Computed values

Compound & System & Functional & Remark & Result \\
\hline
hydroxylated monoclinic HfO2(-111), with 2.3 terminal OH and 2.3 bridging OH per nm² & etch step *Hf + *OH + HF(g) + H2O(g) → *Hf-F + H2O(g) + H2O(g) (HF turning OH into H2O, with H2O as the proton's relay), 1.31 nm² cell & ωB97M-V//r2SCAN+rVV10 & not checked against measurements; a better way to the gas may need less; no saddle was found; the barrier from the intact adsorbed state is unknown & overall barrier height with desorption, max(E$_{j}$ − E$_{i}$) for state j after state i 2.49 eV \\
Si(111), with one H on each top Si atom & etch step (*Si)SiCl3 + H(g) → *Si• + SiHCl3(g) (H• breaking the last Si-Si back bond), 1.15 nm² cell & rev-vdW-DF2//r2SCAN+rVV10 & r2SCAN+rVV10 missed its lab check on barriers; no saddle was found; semilocal DFT tends to lower or remove radicals' barriers & overall barrier height with desorption, max(E$_{j}$ − E$_{i}$) for state j after state i 0.31 eV \\
migration of the O atom deeper into Nb at its (110) surface & 1.6 O atoms/nm², from its most stable site up to 2.15 Å deep to that 2.15 to 4.3 Å deep & rev-vdW-DF2 & - & zero-point-exclusive overall barrier height 0.90 eV; zero-point vibrational energy (ZPVE) correction to the barrier height -0.01 eV; pre-exp. factor (300 °C) 5.5e+12 s⁻¹ \\
outward diffusion of H at the Al-terminated θ-CuAl2(001) surface & the most weakly bound atom of an adsorbed layer of 9.6 H atoms/nm² (7 per cell), with the others left on the surface, from its most stable site up to 2.15 Å deep to that on the surface & BEEF-vdW on rescaled rev-vdW-DF2 geometries & not checked against measurements; the saddle leads to a state with another adatom moved & zero-point-exclusive overall barrier height 0.37 eV \\